Computed values

Crystal & System & Theory & Remark & Enthalpy at 298 K relative to the separated reactants [kJ/mol] \\
\hline
the reactant complex of the gas-phase abstraction Co(tmeda)Cl2 + CH3 → Co(tmeda)Cl + CH3Cl & triplet; tmeda: tetramethylethylenediamine & ωB97M-V//ωB97X-D3(BJ) & not checked against measurements; spin-contaminated & -42.0 \\
reactant complex of the gas-phase ligand exchange WH2Cp2 + Al(CH3)2Cl → WHCp2Cl + AlH(CH3)2 & singlet & r2SCAN-D4//ωB97X-D3(BJ) & not checked against measurements & -83.7 \\
intermediate in the gas-phase exchange of ligands between ScCl3 and AlI3 to give ScCl2I and AlClI2 & singlet, with both the old and the new bonds & PW6B95-D3(BJ)//ωB97X-D3(BJ) & not checked against measurements & -152.5 \\
reactant complex of the gas-phase ligand exchange Ru(Me-amd)2(CO)2 + SiH2Cl2 → Ru(Me-amd)Cl(CO)2 + SiH2ClN(C(CH3)(NCH3))(CH3) & singlet; Me-amd: N,N'-dimethylacetamidinate & r2SCAN-D4//ωB97X-D3(BJ) & not checked against measurements & -32.2 \\
product complex of the gas-phase ligand exchange Pt(CH3)2(cod) + AlH3 → PtH(CH3)(cod) + AlH2(CH3) & singlet; cod: 1,5-cyclooctadiene & r2SCAN-D4//ωB97X-D3(BJ) & not checked against measurements & -150.7 \\
intermediate of the gas-phase abstraction NiCl2 + CH3 → NiCl + CH3Cl & doublet, with both the old and the new bonds & ωB97M-V//ωB97X-D3(BJ) & not checked against measurements; spin-contaminated & -106.3 \\
product-side complex on the gas-phase ligand-exchange pathway from InCl3 + Zn(C2H5)2 to In(C2H5)Cl2 + Zn(C2H5)Cl & singlet & PW6B95-D3(BJ)//ωB97X-D3(BJ) & not checked against measurements & -169.9 \\
intermediate of the gas-phase reaction HfCpCl3 + Si(NH2)4 → Hf(NH2)Cl3 + Si(NH2)3(cyclo[CHCHCHCHCH]) & singlet, with both the old and the new bonds; second reactant: a molecular model of an amino group; surface modeled: silicon nitride & r2SCAN-D4//ωB97X-D3(BJ) & not checked against measurements & 66.6 \\
the reactant complex of the gas-phase oxidative addition Ru(tmm)(CO)2 + NH3 → RuH(NH2)(tmm)(CO)2 & singlet; tmm: trimethylenemethane & ωB97M-V//ωB97X-D3(BJ) & not checked against measurements & -119.2 \\
the reactant complex of the gas-phase ligand exchange Al(CH3)2Cl + BH3 → AlH(CH3)Cl + BH2CH3 & singlet & r2SCAN-D4//ωB97X-D3(BJ) & not checked against measurements & -93.1 \\
reactant complex of the gas-phase reaction Si(CH3)3(N(CH3)2) + Si(OH)(CH3)(OSiH3)2 → Si(CH3)(OSiH3)2(OSi(CH3)3) + HN(CH3)2 & singlet; second reactant: a molecular model of a silanol beside a methyl; surface modeled: a low-k organosilicate & PBE0-D3(BJ)//ωB97X-D3(BJ) & not checked against measurements & -52.3 \\
reactant complex of the gas-phase reaction CH3C(O)OH + Si(OH)3(Si(OH)3) → SiH(OH)3 + Si(OH)3(OC(O)(CH3)) & singlet; second reactant: a molecular model of an oxygen vacancy, which is an Si-Si bond; surface modeled: silica & ωB97M-V//ωB97X-D3(BJ) & not checked against measurements & -55.4 \\
pre-reactive complex for the oxidative addition reaction Ru(C6H6) + HCl → RuH(C6H6)Cl in the gas phase & triplet & r2SCAN-D4//ωB97X-D3(BJ) (ωB97X-V for some structures) & not checked against measurements & -59.9 \\
product-side complex on the gas-phase pathway from SiCl3(CH2CH2CH3) + Si(NH2)(OSiH3)3 to SiCl2(NH2)(CH2CH2CH3) + SiCl(OSiH3)3 & singlet; second reactant: a molecular model of an amino group on oxide; surface modeled: silicon oxynitride & PBE0-D3(BJ)//ωB97X-D3(BJ) & not checked against measurements & -30.6 \\
reactant complex of the gas-phase abstraction Mo(N(CH3)2)4 + H → Mo(CH3NCH2)(N(CH3)2)3 + H2 & doublet & PBE0-D3(BJ)//ωB97X-D3(BJ) & not checked against measurements & -146.1 \\
product complex of the gas-phase ligand exchange InCp + Al(CH3)3 → In(CH3) + Al(CH3)2Cp & singlet & r2SCAN-D4//ωB97X-D3(BJ) & not checked against measurements & 47.2 \\
intermediate in the gas-phase exchange of ligands between Ni(CH2CHCH2)2 and AlH3 to give NiH(CH2CHCH2) and AlH2(CH2CHCH2) & singlet, with both the old and the new bonds & PW6B95-D3(BJ)//ωB97X-D3(BJ) & not checked against measurements & -99.8 \\
intermediate in the gas-phase exchange of ligands between WOF4 and AlCl3 to give WOClF3 and AlCl2F & singlet, with both the old and the new bonds & ωB97M-V//ωB97X-D3(BJ) & not checked against measurements & -105.8 \\
pre-reactive complex for the oxidative addition reaction MoBr4 + Si2H6 → Mo(SiH3)2Br4 in the gas phase & triplet & PBE0-D3(BJ)//ωB97X-D3(BJ) & not checked against measurements & -15.4 \\
reactant complex of the gas-phase reaction Hf(N(CH3)2)3Cp + HOSiH2OSiH2OH → Hf(OSiH2OSiH2OH)(N(CH3)2)3 + CpH & singlet; second reactant: a molecular model of a pair of neighbouring silanols; surface modeled: silica & PW6B95-D3(BJ)//ωB97X-D3(BJ) & not checked against measurements & -83.2 \\
pre-reaction complex for the gas-phase abstraction reaction RhCl3 + H → RhCl2 + HCl & doublet & PBE0-D3(BJ)//ωB97X-D3(BJ) & not checked against measurements; a ground state's spin is unsure & -252.5 \\
intermediate in the gas-phase exchange of ligands between MoOCl3 and AlH(CH3)2 to give MoH(O)Cl2 and Al(CH3)2Cl & doublet, with both the old and the new bonds & PBE0-D3(BJ)//ωB97X-D3(BJ) & not checked against measurements & -166.0 \\
exit-channel complex of the protolysis Pt(CH2CHCH2)2(g) + N2H4(g) → Pt(CH2CHCH2)(NH2NH)(g) + CH3CHCH2(g) & singlet & ωB97M-V//ωB97X-D3(BJ) & not checked against measurements & 2.4 \\
reactant complex of the gas-phase reaction MoO2Br2 + Si(OOH)(OSiH3)3 → MoO2(OOSi(OSiH3)3)Br + HBr & singlet; second reactant: a molecular model of a hydroperoxide; surface modeled: silica & r2SCAN-D4//ωB97X-D3(BJ) & not checked against measurements & -43.7 \\